According to PBE0-D3(BJ)/SMD//B3LYP-D4, the cleavage of the Si–O bond by aqueous F⁻ in the Si(OH)$_{2}$F-OSi(OH)$_{3}$ cluster model of SiO$_{2}$ (3 added explicit waters, c(etchant) = 1 mol/L, along the associative path) (remark: this method missed its lab check) has a G$_{rel}$ of the reactant complex (RC) at 25 °C, with the infinitely separated reactants set to zero of -16.9 kJ/mol, a ΔG‡(TS1) vs. separated reactants (Si–F formation, 25 °C) of 13.1 kJ/mol, a free energy of the adduct intermediate relative to the isolated reactants at 25 °C of -9.3 kJ/mol, a Gibbs energy at 25 °C of the second transition state, where the silicon–oxygen bond breaks, referenced to infinitely separated reactants of 51.1 kJ/mol and a Gibbs free energy change from the separated reactants to the product complex at 25 °C of 1.0 kJ/mol. At the r2SCAN level, an O atom (bonded to 3 In; 2.07 Å from the defect) at interstitial H (charge +1; as a hydroxyl; nearest metals In at 2.6 Å, In at 2.7 Å, Zn at 2.9 Å, In at 2.9 Å and In at 3.1 Å) in amorphous In-Ga-Zn oxide (In:Ga:Zn = 3:1:1) (remark: such values missed their lab check; a learned potential made the glass) shows a ¹⁷O quadrupolar coupling constant C_Q of 5.35 MHz and an EFG tensor asymmetry of 0.30.